Calculated properties

ordered La3In0.8Ga0.2 in No. 123
functional: DFT-r2SCAN
net magnetization: 0.066 T
DOS spin polarization at E_F: 13 %

PuNa2KCl6 in No. 146
functional: r²SCAN+rVV10
net magnetization: 0.21 T

Zn4VSc in No. 216
functional: DFT-r2SCAN
net magnetization: 0.41 T
DOS spin polarization at E_F: -20 %

RuCaLiF6 in No. 163
functional: DFT-r2SCAN
net magnetization: 0.10 T

NaFeVTe3 in P21/m
functional: DFT-r2SCAN
net magnetization: 0.12 T
DOS spin polarization at E_F: -37 %

Ni3CuS8 in No. 148
functional: DFT-r2SCAN
net magnetization: 0.098 T
DOS spin polarization at E_F: 50 %

Na4Pu3SbS8 in R-3m
functional: DFT-r2SCAN
net magnetization: 0.46 T

CoNi3Zn in P21/m
functional: DFT-r2SCAN
net magnetization: 0.69 T
DOS spin polarization at E_F: -61 %

NaNpTaO6 in P-31c
functional: DFT-r2SCAN
net magnetization: 0.091 T

PuTeO5 in No. 57
functional: r²SCAN+rVV10
net magnetization: 0.22 T

Sn2ScMnTe5 in No. 36
functional: r²SCAN+rVV10
net magnetization: 0.18 T
DOS spin polarization at E_F: 41 %

Y2HfSi2 in P4/mbm
functional: DFT-r2SCAN
net magnetization: 0.15 T
DOS spin polarization at E_F: 6 %

cubic double perovskite ReCaBa2O6
functional: DFT-r2SCAN
net magnetization: 0.079 T
DOS spin polarization at E_F: 99 %

Ga2Co11Ba6O26 in No. 164
functional: r²SCAN+U
net magnetization: 0.15 T

Pu2NaCs3I9 in No. 12
functional: r²SCAN+U
net magnetization: 0.17 T
DOS spin polarization at E_F: 100 %

Pb2MnAlO8B2 in No. 14
functional: r²SCAN+U
net magnetization: 0.27 T